ωB97X-D3(BJ) predicts that the transition state for MoF$_{6}$ + SiH$_{3}$NHSiH$_{3}$ → Mo(N(SiH$_{3}$)$_{2}$)F$_{5}$ + HF in the gas phase (singlet path; second reactant: a molecular model of an imide bridge; surface modeled: silicon nitride) has an interatomic distance R(Mo-F) of the cleaving bond of 2.29 Å, an order of the breaking molybdenum-fluorine bond from Mayer analysis of 0.48, an interatomic distance R(H-N) of the cleaving bond of 1.39 Å, an order of the breaking hydrogen-nitrogen bond from Mayer analysis of 0.26, an interatomic distance R(Mo-N) of the incipient bond of 2.06 Å and a Mayer bond order of the developing molybdenum–nitrogen bond of 0.84.
ωB97X-D3(BJ) predicts that the gas-phase conversion of MoOF4 to MoO(HCOO)F3 via protonolysis by HCOOH with release of HF has a length of the reacting Mo–F bond in the first reactant of 1.84 Å, a Mo–F Mayer bond order in the first reactant (reacting bond) of 0.90, an atomic charge of Mo in the first reactant from Hirshfeld population analysis of 1.13 e, a H–O bond length (reacting bond, second reactant) of 0.97 Å and a Mayer bond order of the second reactant's reacting hydrogen–oxygen bond of 0.95.
ωB97X-D3(BJ) predicts that the gas-phase reaction MoOF4 + SiH(NH2)3 → MoH(O)F3 + SiF(NH2)3 (second reactant: a molecular model of a hydride on nitride; surface modeled: silicon nitride) has a length of the reacting Mo–F bond in the first reactant of 1.84 Å, a Mo–F Mayer bond order in the first reactant (reacting bond) of 0.90, an atomic charge of Mo in the first reactant from Hirshfeld population analysis of 1.13 e, a Si–H bond length (reacting bond, second reactant) of 1.49 Å, a Mayer bond order of the second reactant's reacting silicon–hydrogen bond of 0.95 and a q$_{Hirshfeld}$(Si) in reactant 2 of 0.42 e.
ωB97X-D3(BJ) predicts that the gas-phase reaction MoOF4 + cyclo[NHSiH2NHSiH2] → MoO(NHSiH2NHSiH2F)F3 (second reactant: a molecular model of a silazane ring of two Si; surface modeled: silicon nitride) (remark: the new group bends back onto the metal, which a surface may not allow) has a molybdenum–fluorine distance across the broken bond in the product of 4.99 Å, a Mayer bond order (MBO) of the cleaved Mo–F bond in the product of 0.00, a new Mo–N bond length in the product of 1.92 Å, a Mayer's bond order for the new molybdenum-nitrogen bond in the reaction product of 1.13, a new Si–F bond length in the product of 1.61 Å and a Mayer's bond order for the new silicon-fluorine bond in the reaction product of 1.08.
ωB97X-D3(BJ) gives the protonolysis reaction MoOF$_{4}$(g) + HCl(g) → MoOClF$_{3}$(g) + HF(g) a length of the reacting Mo–F bond in the first reactant of 1.84 Å, a Mo–F Mayer bond order in the first reactant (reacting bond) of 0.90, an atomic charge of Mo in the first reactant from Hirshfeld population analysis of 1.13 e, a H–Cl bond length (reacting bond, second reactant) of 1.28 Å and a Mayer bond order of the second reactant's reacting hydrogen–chlorine bond of 0.99.
ωB97X-D3(BJ) predicts that the TS for the abstraction MoO$_{2}$F$_{2}$ + SiH$_{3}$ → MoO$_{2}$F + SiH$_{3}$F in the gas phase (doublet pathway) has an interatomic distance R(Mo-F) of the cleaving bond of 1.96 Å, an order of the breaking molybdenum-fluorine bond from Mayer analysis of 0.57, an interatomic distance R(Si-F) of the incipient bond of 2.28 Å and a Mayer bond order of the developing silicon–fluorine bond of 0.23.
ωB97X-D3(BJ) gives the homogeneous gas reaction in which MoOF$_{4}$ and AlH$_{3}$ swap ligands to yield MoH(O)F$_{3}$ and AlH$_{2}$F a length of the reacting Mo–F bond in the first reactant of 1.84 Å, a Mo–F Mayer bond order in the first reactant (reacting bond) of 0.90, an atomic charge of Mo in the first reactant from Hirshfeld population analysis of 1.13 e, an Al–H bond length (reacting bond, second reactant) of 1.59 Å, a Mayer bond order of the second reactant's reacting aluminum–hydrogen bond of 0.95 and a q$_{Hirshfeld}$(Al) in reactant 2 of 0.49 e.
ωB97X-D3(BJ) predicts that the transition state (TS) of MoOF$_{4}$(g) + SiH$_{3}$OH(g) → MoO(OSiH$_{3}$)F$_{3}$(g) + HF(g) (singlet path; second reactant: a molecular model of a lone silanol, in its smallest model; surface modeled: silica) has an interatomic distance R(Mo-F) of the cleaving bond of 2.17 Å, an order of the breaking molybdenum-fluorine bond from Mayer analysis of 0.44, an interatomic distance R(H-O) of the cleaving bond of 1.16 Å, an order of the breaking hydrogen-oxygen bond from Mayer analysis of 0.50, an interatomic distance R(Mo-O) of the incipient bond of 2.05 Å and a Mayer bond order of the developing molybdenum–oxygen bond of 0.61.
ωB97X-D3(BJ) gives gaseous MoF3Cl⁻ (quartet, anion of: chlorotrifluoromolybdenum) a Mo(center)–F(ligand) distance of 1.927 Å, a distance between the molybdenum and chlorine atoms of 2.393 Å, a smallest Cl–Mo–F bond angle of 90 degrees, a largest Cl–Mo–F bond angle of 180 degrees, a narrowest F–Mo–F angle of 90 degrees and a maximum F–Mo–F valence angle of 179 degrees.
ωB97X-D3(BJ) gives MoF$_{6}$ + SiH$_{4}$ → Mo(SiH$_{3}$)F$_{5}$ + HF (silylation, gas phase) a length of the reacting Mo–F bond in the first reactant of 1.82 Å, a Mo–F Mayer bond order in the first reactant (reacting bond) of 0.97, an atomic charge of Mo in the first reactant from Hirshfeld population analysis of 1.15 e, a H–Si bond length (reacting bond, second reactant) of 1.48 Å and a Mayer bond order of the second reactant's reacting hydrogen–silicon bond of 0.96.
ωB97X-D3(BJ) predicts that the transition state of the gas-phase protolysis MoOF4 + HN(CH3)2 → MoO(N(CH3)2)F3 + HF (via the spin-singlet route) has an interatomic distance R(Mo-F) of the cleaving bond of 2.43 Å, an order of the breaking molybdenum-fluorine bond from Mayer analysis of 0.31, an interatomic distance R(H-N) of the cleaving bond of 1.48 Å, an order of the breaking hydrogen-nitrogen bond from Mayer analysis of 0.22, an interatomic distance R(Mo-N) of the incipient bond of 2.05 Å and a Mayer bond order of the developing molybdenum–nitrogen bond of 0.82.
ωB97X-D3(BJ) predicts that the homogeneous gas reaction in which MoF$_{5}$ and SiH$_{2}$Cl$_{2}$ swap ligands to yield MoClF$_{4}$ and SiH$_{2}$ClF has a length of the reacting Mo–F bond in the first reactant of 1.81 Å, a Mo–F Mayer bond order in the first reactant (reacting bond) of 0.96, an atomic charge of Mo in the first reactant from Hirshfeld population analysis of 1.08 e, a Si–Cl bond length (reacting bond, second reactant) of 2.04 Å, a Mayer bond order of the second reactant's reacting silicon–chlorine bond of 1.18 and a q$_{Hirshfeld}$(Si) in reactant 2 of 0.35 e.
ωB97X-D3(BJ) gives the activated complex through which MoF6 and AlCl3 exchange ligands in the gas phase to form MoClF5 and AlCl2F (step 2 of the 2-step path with 2S+1 = 1) a Mo–F distance (bond broken in the reaction) of 3.06 Å, a Mayer bond order for the molybdenum–fluorine bond that undergoes cleavage in the reaction of 0.08, an Al–Cl distance (bond broken in the reaction) of 2.38 Å, a Mayer bond order for the aluminum–chlorine bond that undergoes cleavage in the reaction of 0.46, a Mo-Cl internuclear distance for the bond formed in going from reactants to products of 2.42 Å and a Mayer bond order for the molybdenum–chlorine bond established in the course of the reaction of 0.82.
ωB97X-D3(BJ) predicts that the product-side complex on the gas-phase silylation pathway from MoOF$_{4}$ + SiH$_{4}$ to MoO(SiH$_{3}$)F$_{3}$ + HF (multiplicity = 1) has a Mo–F distance (bond broken in the reaction) of 2.66 Å, a Mayer bond order for the molybdenum–fluorine bond that undergoes cleavage in the reaction of 0.20, a H–Si distance (bond broken in the reaction) of 3.98 Å, a Mayer bond order for the hydrogen–silicon bond that undergoes cleavage in the reaction of 0.00, a Mo-Si internuclear distance for the bond formed in going from reactants to products of 2.56 Å and a Mayer bond order for the molybdenum–silicon bond established in the course of the reaction of 0.91.
ωB97X-D3(BJ) predicts that gaseous MoF2 (name: molybdenum difluoride) has a Mo(center)–F(ligand) distance of 1.879 Å and a ∠F–Mo–F of 134 degrees.
ωB97X-V predicts that an intermediate of the gas-phase ligand exchange MoF5 + Al(CH3)2Cl → MoClF4 + Al(CH3)2F (doublet, with both the old and the new bonds) has a Mo–F distance (bond broken in the reaction) of 2.07 Å, a Mayer bond order for the molybdenum–fluorine bond that undergoes cleavage in the reaction of 0.39, an Al–Cl distance (bond broken in the reaction) of 2.38 Å, a Mayer bond order for the aluminum–chlorine bond that undergoes cleavage in the reaction of 0.48, a Mo-Cl internuclear distance for the bond formed in going from reactants to products of 2.47 Å and a Mayer bond order for the molybdenum–chlorine bond established in the course of the reaction of 0.73.
ωB97X-D3(BJ) predicts that the precursor complex for gas-phase conversion of MoOF$_{4}$ and Si(OH)(OSiH$_{3}$)$_{3}$ into MoO(OH)F$_{3}$ and SiF(OSiH$_{3}$)$_{3}$ (singlet; second reactant: a molecular model of a lone silanol; surface modeled: silica) has a Mo–F distance (bond broken in the reaction) of 1.86 Å, a Mayer bond order for the molybdenum–fluorine bond that undergoes cleavage in the reaction of 0.85, a Si–O distance (bond broken in the reaction) of 1.67 Å, a Mayer bond order for the silicon–oxygen bond that undergoes cleavage in the reaction of 1.03, a Mo-O internuclear distance for the bond formed in going from reactants to products of 2.36 Å and a Mayer bond order for the molybdenum–oxygen bond established in the course of the reaction of 0.24.
PBE0-D3(BJ) gives gaseous MoF5Cl an interatomic distance between the central molybdenum atom and the fluorine atom of the ligand of 1.821 Å, an interatomic distance between the central molybdenum atom and the chlorine atom of the ligand of 2.246 Å, a q$_{IAO}$ of the central Mo of 2.17 e and a q(Mo) of the central atom from Bader analysis of 3.15 e.
ωB97X-D3(BJ) gives gaseous MoFCl⁻ (sextet, anion of: chlorofluoromolybdenum) a distance between the molybdenum and fluorine atoms of 2.032 Å, a distance between the molybdenum and chlorine atoms of 2.457 Å and a bond angle ∠(Cl–Mo–F) of 180 degrees.
ωB97X-V gives the post-reaction complex for the gas-phase ligand metathesis MoOF4 + AlCl3 → MoOClF3 + AlCl2F (calculated as a singlet) a Mo–F distance (bond broken in the reaction) of 2.25 Å, a Mayer bond order for the molybdenum–fluorine bond that undergoes cleavage in the reaction of 0.29, an Al–Cl distance (bond broken in the reaction) of 4.76 Å, a Mayer bond order for the aluminum–chlorine bond that undergoes cleavage in the reaction of 0.00, a Mo-Cl internuclear distance for the bond formed in going from reactants to products of 2.21 Å and a Mayer bond order for the molybdenum–chlorine bond established in the course of the reaction of 1.19.
ωB97X-D3(BJ) predicts that the product complex of the gas-phase ligand exchange MoOF4 + Si2H6 → MoH(O)F3 + SiH3SiH2F (singlet) has a Mo–F distance (bond broken in the reaction) of 2.52 Å, a Mayer bond order for the molybdenum–fluorine bond that undergoes cleavage in the reaction of 0.15, a Si–H distance (bond broken in the reaction) of 4.06 Å, a Mayer bond order for the silicon–hydrogen bond that undergoes cleavage in the reaction of 0.00, a Mo-H internuclear distance for the bond formed in going from reactants to products of 1.68 Å and a Mayer bond order for the molybdenum–hydrogen bond established in the course of the reaction of 0.92.
ωB97X-D3(BJ) gives the reactant complex of the gas-phase reaction MoOF4 + C6H5OH → MoO(OC6H5)F3 + HF (singlet; second reactant: a molecular model of a phenolic hydroxyl; surface modeled: an oxidised carbon mask, or a resist) a Mo–F distance (bond broken in the reaction) of 1.86 Å, a Mayer bond order for the molybdenum–fluorine bond that undergoes cleavage in the reaction of 0.87, a H–O distance (bond broken in the reaction) of 0.97 Å, a Mayer bond order for the hydrogen–oxygen bond that undergoes cleavage in the reaction of 0.93, a Mo-O internuclear distance for the bond formed in going from reactants to products of 2.43 Å and a Mayer bond order for the molybdenum–oxygen bond established in the course of the reaction of 0.24.
ωB97X-D3(BJ) predicts that the transition state of the gas-phase abstraction MoF5 + CH3 → MoF4 + CH3F (triplet path) has an interatomic distance R(Mo-F) of the cleaving bond of 1.92 Å, an order of the breaking molybdenum-fluorine bond from Mayer analysis of 0.69, an interatomic distance R(C-F) of the incipient bond of 2.13 Å and a Mayer bond order of the developing carbon–fluorine bond of 0.15.
ωB97X-D3(BJ) predicts that gaseous MoF(NH2) (name: amidofluoromolybdenum) has a distance between the molybdenum and fluorine atoms of 1.907 Å, a distance between the molybdenum and nitrogen atoms of 1.941 Å and a bond angle ∠(F–Mo–N) of 140 degrees.
ωB97X-D3(BJ) gives the insertion reaction MoF$_{6}$ + SiCl$_{2}$ → Mo(SiCl$_{2}$F)F$_{5}$ in the gas phase a length of the reacting Mo–F bond in the first reactant of 1.82 Å, a Mo–F Mayer bond order in the first reactant (reacting bond) of 0.97 and an atomic charge of Mo in the first reactant from Hirshfeld population analysis of 1.15 e.
ωB97X-D3(BJ) predicts that the gas-phase abstraction MoF5 + CH3 → MoF4 + CH3F has a length of the reacting Mo–F bond in the first reactant of 1.81 Å, a Mo–F Mayer bond order in the first reactant (reacting bond) of 0.96 and an atomic charge of Mo in the first reactant from Hirshfeld population analysis of 1.08 e.
ωB97X-D3(BJ) predicts that gaseous MoF2(OH)⁻ (triplet, anion of: difluoro(hydroxo)molybdenum) (remark: a ground state's spin is unsure) has a Mo(center)–F(ligand) distance of 1.913 Å, a distance between the molybdenum and oxygen atoms of 1.915 Å, a ∠F–Mo–F of 121 degrees and a bond angle ∠(F–Mo–O) of 119 degrees.
ωB97X-D3(BJ) gives the gas-phase reaction MoF6 + C6H5OH → Mo(OC6H5)F5 + HF (second reactant: a molecular model of a phenolic hydroxyl; surface modeled: an oxidised carbon mask, or a resist) a length of the reacting Mo–F bond in the first reactant of 1.82 Å, a Mo–F Mayer bond order in the first reactant (reacting bond) of 0.97, an atomic charge of Mo in the first reactant from Hirshfeld population analysis of 1.15 e, a H–O bond length (reacting bond, second reactant) of 0.96 Å and a Mayer bond order of the second reactant's reacting hydrogen–oxygen bond of 0.96.
ωB97X-D3(BJ) gives the gas-phase insertion MoO2F2 + SiH2 → MoO2(SiH2F)F (remark: a species has a lower, rearranged form) a molybdenum–fluorine distance across the broken bond in the product of 3.42 Å, a Mayer bond order (MBO) of the cleaved Mo–F bond in the product of 0.02, a new Mo–Si bond length in the product of 2.56 Å, a Mayer's bond order for the new molybdenum-silicon bond in the reaction product of 0.92, a new Si–F bond length in the product of 1.61 Å and a Mayer's bond order for the new silicon-fluorine bond in the reaction product of 1.08.
ωB97X-D3(BJ) gives the product adduct in the gas-phase ligand-exchange reaction of MoO$_{2}$F$_{2}$ with Al(CH$_{3}$)$_{2}$Cl to give MoO$_{2}$ClF and Al(CH$_{3}$)$_{2}$F (multiplicity = 1) a Mo–F distance (bond broken in the reaction) of 2.27 Å, a Mayer bond order for the molybdenum–fluorine bond that undergoes cleavage in the reaction of 0.27, an Al–Cl distance (bond broken in the reaction) of 3.95 Å, a Mayer bond order for the aluminum–chlorine bond that undergoes cleavage in the reaction of 0.00, a Mo-Cl internuclear distance for the bond formed in going from reactants to products of 2.23 Å and a Mayer bond order for the molybdenum–chlorine bond established in the course of the reaction of 1.11.
ωB97X-V gives the product complex of the gas-phase ligand exchange MoF5 + Al(CH3)3 → Mo(CH3)F4 + Al(CH3)2F (doublet) a Mo–F distance (bond broken in the reaction) of 2.24 Å, a Mayer bond order for the molybdenum–fluorine bond that undergoes cleavage in the reaction of 0.28, an Al–C distance (bond broken in the reaction) of 4.67 Å, a Mayer bond order for the aluminum–carbon bond that undergoes cleavage in the reaction of 0.00, a Mo-C internuclear distance for the bond formed in going from reactants to products of 2.06 Å and a Mayer bond order for the molybdenum–carbon bond established in the course of the reaction of 1.19.
ωB97X-D3(BJ) gives the gas-phase reaction MoOF4 + Si(OH)(OSiH3)3 → MoO(OSi(OSiH3)3)F3 + HF (second reactant: a molecular model of a lone silanol; surface modeled: silica) a length of the reacting Mo–F bond in the first reactant of 1.84 Å, a Mo–F Mayer bond order in the first reactant (reacting bond) of 0.90, an atomic charge of Mo in the first reactant from Hirshfeld population analysis of 1.13 e, a H–O bond length (reacting bond, second reactant) of 0.96 Å and a Mayer bond order of the second reactant's reacting hydrogen–oxygen bond of 0.93.